DFT results

Crystal, Space group, Case, Functional, Remark, Result
"a rearranged form of bare β-Ga2O3(010), after adsorbing 7.3 H per nm²", -, 1.37 nm² cell, HSE06//r2SCAN+rVV10, "a rebuilt layer, which a real surface needn't reach", "E_vac(modified) − E_vac(unmodified), each relative to the potential deep in the slab -1.65 eV"
a-InGaZnO4 obtained at a quenching rate of 270 K ps⁻¹, -, "O atom (bonded to 1 In, 1 Ga and 2 Zn; 3.40 Å from the defect) at an O vacancy (charge +2; the missing O was bonded to 1 Ga and 2 Zn; nearest metals Ga at 2.0 Å, Ga at 3.0 Å, Zn at 3.0 Å, Zn at 3.0 Å and Ga at 3.1 Å)", HSE06 on r2SCAN geometries, "such values missed their lab check; a learned potential made the glass; includes a lasting rearrangement of the glass; the sign means little, as η is near 1", C_Q (e²qQ/h) of ¹⁷O 1.81 MHz
an interstitial O2 molecule in amorphous In-Ga-Zn oxide (In:Ga:Zn = 2:1:2), -, "at a site beside a void where it rests at charge 0 as a triplet O2 molecule, with O bonded to no metal, and O bonded to no metal", HSE06 (relaxed in HSE06), "a learned potential made the glass; not checked against measurements, and a related check on crystals missed; one site in one model", correlation energy U 0.45 eV
"In-Ga-Zn oxide (amorphous, 3:1:1 metal atomic ratio)", -, "O atom (bonded to 3 In and 1 Ga; to 2 In and 1 Ga without the defect; 2.28 Å from the defect) at interstitial H (charge -1; as H on metal; nearest metals In at 1.8 Å, Ga at 1.9 Å, In at 2.8 Å, In at 3.0 Å and In at 3.2 Å)", HSE06 on r2SCAN geometries, such values missed their lab check; a learned potential made the glass; usually not the lowest form at this charge, C_Q (e²qQ/h) of ¹⁷O 4.23 MHz
tetragonal indium, "I4/mmm, no. 139", "cleavage along the (101) plane, body-centred tetragonal structure, cut between atomic planes 2.72 Å apart", r²SCAN, "in r2SCAN the structure is unstable, or nearly so, even before it's strained", unrelaxed E_sep (opening δ = 0.15 Å) 0.018 J m⁻²; unrelaxed E_sep (opening δ = 0.3 Å) 0.063 J m⁻²; unrelaxed E_sep (opening δ = 0.45 Å) 0.123 J m⁻²; unrelaxed E_sep (opening δ = 0.56 Å) 0.170 J m⁻²; unrelaxed E_sep (opening δ = 0.6 Å) 0.187 J m⁻²; unrelaxed E_sep (opening δ = 0.8 Å) 0.269 J m⁻²
Zr4Al3, P6/mmm, stoichiometric crystal, RPBE + transition-state theory with r2SCAN vibrations, the same calculation in r2SCAN missed its lab check on diffusion in compounds; leaves out a mechanism that could be faster; a lower path may exist, activation energy for net-transport (non-tracer) diffusion of Zr in the basal plane at 300 °C 4.41 eV; common logarithm of the basal-plane net-transport diffusivity (not the tracer value) of zirconium in cm²/s at 100 °C -59.8; common logarithm of the basal-plane net-transport diffusivity (not the tracer value) of zirconium in cm²/s at 300 °C -39.0; common logarithm of the basal-plane net-transport diffusivity (not the tracer value) of zirconium in cm²/s at 400 °C -33.2
the gas-phase dissociation InMe3(SMe2) → InMe3 + Me2S, -, -, r2SCAN-D4//ωB97X-D3(BJ), not checked against measurements, bond cleavage energy at 0 K 0.58 eV
the reactant complex of the gas-phase protolysis WCl5 + CH3OH → W(CH3O)Cl4 + HCl, -, doublet, ωB97X-D3(BJ), -, entropy relative to the separated reactants at 298 K and 1 bar -151.0 J/(mol K); sum of Hirshfeld atomic charges Σq over the fragment from reactant 1 -0.25 e; net spin population (α − β) on the first reactant moiety 0.98
pristine NiAl(110), -, "intact adsorbed CO, 1.08 nm⁻² coverage", r2SCAN on r2SCAN+rVV10 geometries, -, work function (WF) of the surface with the adsorbed species 4.92 eV
pristine Mo(110) compared to a-SiO2 with a surface OH density of 4.1 per nm², -, "initial uptake of Mo(CO)6 after the inhibitor butanal (100 Pa; a full layer wherever it stays), precursor pressure of 10 Pa", transition-state theory on optB88-vdW//r2SCAN+rVV10 (no better than guessing on published processes), "r2SCAN+rVV10 missed its lab check on sticking probabilities; first steps on ideal surfaces, not a film's selectivity; one patch of a glass that a learned potential made; the slab has a lower form; this approach missed its lab check on selectivity; uptake on Mo(110) may be too low", log10 of the ratio of the uptake rate on Mo(110) to that on SiO2 at 150 °C -39.6; log10 of the ratio of the uptake rate on Mo(110) to that on SiO2 at 250 °C -32.7; log10 of the ratio of the uptake rate on Mo(110) to that on SiO2 at 350 °C -27.9
CH2CHCO on the (0001) surface of ruthenium, -, -, rev-vdW-DF2, "some starts fell apart, so it may be short-lived", minimum adsorbate–surface C–Ru distance 2.08 Å; minimum adsorbate–surface H–Ru distance 1.93 Å; minimum adsorbate–surface O–Ru distance 2.08 Å; length of the longest C-H bond within the adsorbed species 1.16 Å; C–C bond length in the adsorbate 1.45 Å; carbon–oxygen bond length in the adsorbate 1.31 Å
F-loss channel forming ReO2F2⁻ in DEA to gaseous ReO2F3, -, -, r2SCAN-D4//ωB97X-D3(BJ), not checked against measurements, 0 K thermochemical threshold energy 1.99 eV
copper interstitial in amorphous Si3N4, -, "in the +2 charge state, mean over the most stable site of each cell", r²SCAN, this method missed its lab check; a learned potential made the glass; the guest binds to a flaw of the glass in some cells, nearest-neighbor distance of Cu 1.90 Å
non-crystalline HfO2 carrying 6.7 OH per nm² of surface, -, "surface O atom (bonded to H and Hf, and to Mo of the adsorbate; accepting an H bond from O; 1.8 Å below the adsorbate-free surface's top heavy atom) beside the adsorbed product of the step O-H* + MoO2Cl2 → O-MoO2Cl* + HCl, 0.84 nm⁻² coverage", r2SCAN ΔSCF on r2SCAN+rVV10 geometries, "its lab check passed, but had no case like this; one small patch, and a learned potential made the glass; the product may have lower forms", "O 1s BE (vs. E_vac of the adsorbate-free surface, one-point calibration to experiment) 536.39 eV; ΔBE(O 1s) vs. the substrate peak 2.04 eV; initial-state contribution to the O 1s core-level shift relative to the substrate peak 1.21 eV; final-state (screening) contribution to the O 1s binding energy shift from the substrate line 0.83 eV"
gaseous SnCl3(NEt2), -, name: trichloro(diethylamido)tin, ωB97M-V//ωB97X-D3(BJ), the ion is at best metastable, positive-ion energy change on relaxing from the neutral's geometry -0.64 eV
free pair of neutral helium and silver atoms, -, "CM-frame energies, classical scattering off the repulsive wall of the lowest electronic state found", scalar-relativistic Hartree-Fock, not checked against measurements, elastic momentum-transfer cross section Q_m at 100 eV 1.58 Å²; elastic momentum-transfer cross section Q_m at 300 eV 0.805 Å²; elastic momentum-transfer cross section Q_m at 1000 eV 0.341 Å²; elastic momentum-transfer cross section Q_m at 3000 eV 0.124 Å²
monoclinic molybdenum dibromide dioxide, "Cc, no. 9", -, optB88-vdW//rev-vdW-DF2, not checked against measurements; has imaginary modes, formation energy (from solid Mo and O₂ gas and Br₂ gas) -1.57 eV atom⁻¹
silicon-I, -, "substitutional Al paired with substitutional Au (AlSi–AuSi), μ_tot(q = +1) = 1 μB, μ_tot(q = 0) = 2 μB", HSE06, the spin is unsure, (0/+) CTL above the VBM 0.15 eV; donor ionization energy (0/+) 0.99 eV
amorphous GaZnO_x (Ga/Zn = 1/5), -, "O atom (bonded to 3 Zn; 3.25 Å from the defect) at interstitial H (charge -1; as H on metal; nearest metals Zn at 1.6 Å, Zn at 1.7 Å, Zn at 2.2 Å, Zn at 2.8 Å and Zn at 3.2 Å)", LAK on r2SCAN geometries, such values missed their lab check; a learned potential made the glass; usually not the lowest form at this charge; includes a lasting rearrangement of the glass, C_Q (e²qQ/h) of ¹⁷O 2.67 MHz
H transfer from EtCp* to the Mo(110) surface to form cyclo[C(CH2CH2)CHCHCHCH]* and H*, -, -, r2SCAN+rVV10//rev-vdW-DF2, the same calculation in rev-vdW-DF2 missed its lab check, activation barrier relative to the adsorbed reactant 0.68 eV
dissociation of adsorbed SiHF2 into adsorbed SiF2 and H on Si/Ti-terminated C54 TiSi2(131) (a < b < c setting), -, -, optB88-vdW//rev-vdW-DF2, the same calculation in rev-vdW-DF2 missed its lab check, activation barrier relative to the adsorbed reactant 0.59 eV
Ir(CH2CHCH2)2_ads + H_ads → Ir(CH2CHCH2)_ads + CH3CHCH2_ads over IrSi(011) with Si termination (cell axes b < a < c), -, -, RPBE//rev-vdW-DF2, "the saddle is only one stage's, and another may be higher; DFT didn't follow the whole path", E_a relative to separately adsorbed reactants 0.89 eV
free pair of neutral hafnium and rhenium atoms, -, "energies in the center-of-mass system, collision at zero impact parameter, lowest state found", scalar-relativistic r2SCAN, "not checked against measurements; lacks spin-orbit coupling, which matters here", distance of closest approach r_0 at E = 1 eV 1.743 Å; distance of closest approach r_0 at E = 3 eV 1.685 Å; distance of closest approach r_0 at E = 10 eV 1.561 Å; distance of closest approach r_0 at E = 30 eV 1.399 Å; distance of closest approach r_0 at E = 100 eV 1.182 Å
H interstitial in amorphous In-Ga-Zn-O (In:Ga:Zn = 10:1:1), -, "sample #5, 177 atoms", r²SCAN, a learned potential made the glass; not checked against measurements; the RPA puts such levels lower in energy, "E_c − E(+1/-1) between the ground-state sites of the two charge states (q = -1: hydride only) -1.44 eV; depth of the thermodynamic transition level ε(+1/-1) below the CBM, using the most stable site for each charge -1.10 eV"
As substitutional at the S site of freestanding single-layer 2H-WS2, -, -, rev-vdW-DF2, -, thermodynamically stable charge state with the Fermi level at mid-gap -1 e
an isolated pair of neutral Ne and Tl atoms, -, "lowest electronic state found, classical scattering by the repulsive part of the potential, Tl striking Ne at rest, by laboratory energy", scalar-relativistic r2SCAN, not checked against measurements, nuclear stopping cross section at 1113 eV 685 eV Å²; nuclear stopping cross section at 3338 eV 1230 eV Å²; nuclear stopping cross section at 11128 eV 2090 eV Å²; nuclear stopping cross section at 33384 eV 3090 eV Å²
orthorhombic copper disulfide, "Pnnm, no. 58", "relaxed using the r2SCAN functional, c the shortest axis and b the longest", HSE06, -, G/A (ballistic) across (111) 0.619 ×10¹⁵ S/m²
corundum (alumina), -, "C incorporated on the O sublattice paired with C incorporated on the O sublattice (CO–CO), charge -2, C1 symmetry, local vibrational mode: the highest of 2 found about its light atoms, shared by the defect's C and C", r²SCAN, -, mode kinetic energy fraction on the defect C with the longer nearest-neighbor C–Al distance 0.57; fraction of the mode's kinetic energy on the defect C atom that is closer to its nearest Al 0.20; normalized kinetic energy distribution (KED) weight in the mode for a neighboring Al atom 1.86 Å away from the defect's C 0.08; normalized kinetic energy distribution (KED) weight in the mode for a neighboring Al atom 1.88 Å away from the defect's C 0.06; angle between the c axis and the displacement of the defect C atom farther from its nearest Al 52 degrees
HfO2/SiO2/Si(110), -, "Si dangling bond (backed by three Si, a centre of the Pb family) near the interface, 0.7 Å into the Si from interface 1, the upper (110) face of Si against SiO2, total charge 0, reaction: Si• + H2 → Si-H + H", r²SCAN, one path at one site in one model; a doubtful saddle; no saddle lies above both ends; the same calculation in HSE06 missed its lab check, saddle-point energy relative to the neutral dangling bond and H2 at infinite separation 1.20 eV
*WF2 → *WF + *F over W(110), -, -, r2SCAN+rVV10//rev-vdW-DF2, this method puts whole depositions too far uphill, reaction energy with each species adsorbed separately 0.23 eV
"In-Ga-Zn oxide (amorphous, 2:3:1 metal atomic ratio)", -, "Ga atom (bonded to 4 O at 1.82 to 1.88 Å), pristine, quenched model 2", r2SCAN with semicore states, such values missed their lab check; a learned potential made the glass, nuclear quadrupole coupling constant C_Q of ⁷¹Ga 17.0 MHz
gas-phase dissociation n-Si4H10 → SiH3SiH2SiH2 + SiH3, -, parent molecule: tetrasilane, B2GP-PLYP-D3(BJ)//ωB97X-D3(BJ), not checked against measurements, bond cleavage energy at 0 K 3.14 eV